Simulation summary

monoclinic ordered Ta0.5Nb1.5TiC3(100) [C2/m, No. 12], film 9.3 angstroms in thickness | GGA-PBEsol | surface energy 3.53 J m⁻²
tetragonal YbNi2B2C(100) [I4/mmm, No. 139], film 6.9 angstroms in thickness | MACE-MPA-0 (machine-learned potential) | surface energy 1.83 J m⁻²
monoclinic Bi2Te2Se(010) [P21/m, No. 11], film 4.3 angstroms in thickness | DFT-LDA (remark: doubtful: it includes the strain energy of another functional's geometry) | surface energy 0.34 J m⁻²
cubic TiSe2(001) [Fd-3m, No. 227], film 5.0 angstroms in thickness | optB88-vdW (remark: doubtful: it includes the strain energy of another functional's geometry) | surface energy 0.49 J m⁻²
CdGeN2 [Pna21], (010) surface, 6.9 Å film | HSE | surface energy 1.53 J m⁻²
LaGa6 [P4/nbm], (101) surface, 4.7 Å film | PET-MAD-S 1.6 (machine-learned potential) (remark: doubtful) | surface energy 0.77 J m⁻²
tetragonal BaAgSb(100) [I41md, No. 109], film 4.7 angstroms in thickness | GGA-PBEsol | surface energy 0.65 J m⁻²
Li2CaAg2As2 [R-3m], (10-11) surface, 11.2 Å film | PET-OMat-S (machine-learned potential) | surface energy 0.77 J m⁻²
Rb2LiRhBr6 [P-3m1], (10-10) surface, 12.6 Å film | r²SCAN | surface energy 0.12 J m⁻²
HfZr3N2 [Amm2], (010) surface, 15.2 Å film | rev-vdW-DF2 (remark: doubtful: it includes the strain energy of another functional's geometry) | surface energy 2.34 J m⁻²
rhombohedral IrPt3Ni3(10-11) [R-3, No. 148], film 11.0 angstroms in thickness | r²SCAN+rVV10 (remark: doubtful: it includes the strain energy of another functional's geometry) | surface energy 2.66 J m⁻²
Zr3PtCu2Al3 [P-62m], (10-10) surface, 22.7 Å film | MACE-MPA-0 (machine-learned potential) | surface energy 1.89 J m⁻²
cubic TaGe(001) [P213, No. 198], film 12.7 angstroms in thickness | GGA-PBEsol | surface energy 2.14 J m⁻²
tetragonal MgSc4Zr(110) [P4/mmm, No. 123], film 11.3 angstroms in thickness | WC (remark: doubtful: it includes the strain energy of another functional's geometry) | surface energy 1.33 J m⁻²
CdSbSe2I [C2/m], (110) surface, 7.9 Å film | rVV10+SOC (remark: doubtful: it includes the strain energy of another functional's geometry) | surface energy 0.35 J m⁻²
monoclinic Ge2Sb2SeTe4(010) [Cm, No. 8], film 11.8 angstroms in thickness | HSE (remark: doubtful: it includes the strain energy of another functional's geometry) | surface energy 0.03 J m⁻²
YRe4Si2 [P42/mnm], (001) surface, 4.1 Å film | PET-MAD-S 1.6 (machine-learned potential) | surface energy 3.01 J m⁻²
monoclinic K2IrCl2Br4(001) [C2/m, No. 12], film 11.7 angstroms in thickness | GGA-PBEsol | surface energy 0.08 J m⁻²
orthorhombic AgIn2SbTe2(100) [Cmc21, No. 36], film 13.7 angstroms in thickness | r²SCAN | surface energy 0.23 J m⁻²
tetragonal Sc3CoCu2(110) [P4/mmm, No. 123], film 8.9 angstroms in thickness | r²SCAN+rVV10 (remark: doubtful: it includes the strain energy of another functional's geometry) | surface energy 1.71 J m⁻²
β-Ag2CdI4(101) [I-42m, No. 121], film 17.0 angstroms in thickness | r²SCAN+SOC (remark: doubtful: it includes the strain energy of another functional's geometry) | surface energy 0.10 J m⁻²
monoclinic NaSnF2Br(010) [P21/m, No. 11], film 6.1 angstroms in thickness | HSE12s (remark: doubtful: it includes the strain energy of another functional's geometry) | surface energy 0.18 J m⁻²
orthorhombic Ba2SnBi2(100) [Cmc21, No. 36], film 9.4 angstroms in thickness | PET-MAD-S 1.6 (machine-learned potential) | surface energy 0.53 J m⁻²
tetragonal YbNi2Si2(100) [I4/mmm, No. 139], film 5.8 angstroms in thickness | GGA-PBEsol | surface energy 1.86 J m⁻²
Nb2Mo2CN3 [P2/m], (110) surface, 10.2 Å film | HSE (remark: doubtful: it includes the strain energy of another functional's geometry) | surface energy 2.58 J m⁻²
tetragonal ordered Mg0.25Zn0.75O(100) [I4/mmm, No. 139], film 10.6 angstroms in thickness | GGA-PBEsol | surface energy 0.82 J m⁻²
orthorhombic KLiO(001) [Cmce, No. 64], film 12.8 angstroms in thickness | MACE-MPA-0+D3(BJ) (machine-learned potential) | surface energy 1.12 J m⁻²
MoPt5Cu4 [P4/mmm], (110) surface, 7.8 Å film | PET-OMAD-S (machine-learned potential) | surface energy 2.18 J m⁻²
trigonal CuGaTe2(11-20) [P3m1, No. 156], film 4.2 angstroms in thickness | DFT-LDA (remark: doubtful: it includes the strain energy of another functional's geometry) | surface energy 0.37 J m⁻²
Cr2Pt6B [Fm-3m], (111) surface, 18.4 Å film | MS-PBEl (remark: doubtful: it includes the strain energy of another functional's geometry) | surface energy 1.71 J m⁻²
MgCd4S3Se2 [R3m], (11-20) surface, 6.3 Å film | r²SCAN | surface energy 0.47 J m⁻²
Ba2CuN2 [I4/mmm], (100) surface, 4.0 Å film | r²SCAN | surface energy 0.62 J m⁻²